Computed values

compound	symmetry	case	method	remark	substitution energy E_sub [eV]
triclinic O12Y4Zr3	#2	S_O center (site 1 of 6), substituted fraction x = 1/24	mBEEF	doubtful: it includes the strain energy of another functional's geometry	3.80
orthorhombic Ba2HfOS3	#71	Br_S center (next to 1 Hf), substituted fraction x = 1/15	DFT (PBEsol)	-	0.14
triclinic Cd3Hg3S5Se	#1	Al_Hg center (site 1 of 3), substituted fraction x = 1/9	r2SCAN+D3(BJ)+SOC	doubtful: it includes the strain energy of another functional's geometry	-1.75
SrSnO3	Imma	Ir substituting for Sr, 1 in 8	MS-B86bl	doubtful: it includes the strain energy of another functional's geometry	10.91
Ca2Ni4InSb3	C222	Ba substituting for Ca, 1 in 6	hybrid DFT (HSE06)	doubtful: it includes the strain energy of another functional's geometry	0.18
AgInSe2	R-3m	Sr substituting for In, 1 in 7	optB88-vdW	doubtful: it includes the strain energy of another functional's geometry	-3.20
double perovskite Ca3O6Te	-	As_O center (site 2 of 3), substituted fraction x = 1/24	r2SCAN+D4	doubtful: it includes the strain energy of another functional's geometry	7.23
C14 Cr2Ti	#194	Pd_Cr center (6-fold site), substituted fraction x = 1/24	DFT (r2SCAN)	-	-0.36
rhombohedral MgNSr3	#166	F_N center, substituted fraction x = 1/7	SevenNet-l3i5 (machine-learned potential)	-	-4.85
double perovskite AlO6Sr2Ta	-	Ba_Sr center, substituted fraction x = 1/8	hybrid DFT (HSE06)	doubtful: it includes the strain energy of another functional's geometry	0.39
Ni10Sn3	P63/m	Sb substituting for Sn, 1 in 6	optB88-vdW	doubtful: it includes the strain energy of another functional's geometry	0.16
tetragonal Mg5NiPd4	#123	Pt_Pd center (next to 8 Mg, 1 Ni and 5 Pd), substituted fraction x = 1/16	r2SCAN+rVV10	doubtful: it includes the strain energy of another functional's geometry	-0.41
hexagonal Al3PdZr2	#194	Li_Pd center, substituted fraction x = 1/6	WC	doubtful: it includes the strain energy of another functional's geometry	1.92
Sn3Ge8Si3	Cm	Al substituting for Ge (site 5 of 8), 1 in 16	PET-MAD-S 1.6 (machine-learned potential)	-	-0.04
triclinic Co2O4Rb5	#2	Ni_Co center (3-fold site), substituted fraction x = 1/8	hybrid DFT (HSE06)	doubtful: it includes the strain energy of another functional's geometry	0.51
Bi3TeSe3	P21/m	Mo substituting for Bi (next to 4 Se and 2 Te), 1 in 12	DFT (PBEsol)	doubtful	1.71
triclinic Ni3W4	#1	Mo_W center (site 2 of 4), substituted fraction x = 1/16	DFT (r2SCAN)	-	-0.18
orthorhombic F7Fe4O	#44	Ru_Fe center (site 1 of 3), substituted fraction x = 1/12	TM	doubtful: it includes the strain energy of another functional's geometry	2.83
orthorhombic BaBr3Rb	#59	Sr_Rb center, substituted fraction x = 1/6	DFT (PBEsol)	-	0.51
rhombohedral ordered Ge0.75Si0.25	#160	Pb_Ge center (site 4 of 12), substituted fraction x = 1/36	r2SCAN+SOC	doubtful: it includes the strain energy of another functional's geometry	0.97
tetragonal MoNTa	#129	Re_Ta center, substituted fraction x = 1/8	DFT (PBEsol)	-	3.30
hexagonal Ba3CaO9Ru2	#194	Te_Ru center, substituted fraction x = 1/4	hybrid DFT (HSE06)	not the ground state	-1.66
AlCTi2 MAX phase	#194	S_C center, substituted fraction x = 1/8	hybrid DFT (HSE06)	-	0.32
hexagonal ordered ZrSb0.5P0.5	#194	Hf_Zr center, substituted fraction x = 1/16	r2SCAN-L	doubtful: it includes the strain energy of another functional's geometry	0.37
Y2HfIr3	P4/mmm	Ag substituting for Ir (12-fold site), 1 in 27	DFT (PBEsol)	-	0.89
rhombohedral BaCa3Ir	#166	Sr_Ba center, substituted fraction x = 1/7	DFT (PBEsol)	-	0.01
M-type GdO4Ta	#15	W_Gd center, substituted fraction x = 1/4	DFT (PBEsol)	-	8.40
Y5S7	C2/m	Se substituting for S (site 2 of 4), 1 in 21	rev-vdW-DF2	doubtful: it includes the strain energy of another functional's geometry	0.75
tetragonal CaLa4Se5	#87	Te_Se center (next to 1 Ca and 5 La), substituted fraction x = 1/15	r2SCAN+D3(BJ)	-	1.06
tetragonal CdGeNa2Se4	#82	Ga_Ge center, substituted fraction x = 1/4	PET-OMat-S+D3(BJ) (machine-learned potential)	-	-0.23
tetragonal Au2Cu2Sn	#127	Sb_Sn center, substituted fraction x = 1/6	r2SCAN+SOC	doubtful: it includes the strain energy of another functional's geometry	0.34
ZnTe	F-43m	Sn substituting for Zn, 1 in 16	SevenNet-l3i5 (machine-learned potential)	-	0.95